PBEsol gives AlGa<sub>3</sub>InSb<sub>5</sub> (R3m, no. 160) (+1% biaxial strain parallel to (0001)) a mean atomic volume of 30 Å^3/atom.
r²SCAN predicts that Ir<sub>2</sub>HfB<sub>2</sub> (I4/mmm, no. 139) has a mean atomic volume of 12 Å^3/atom.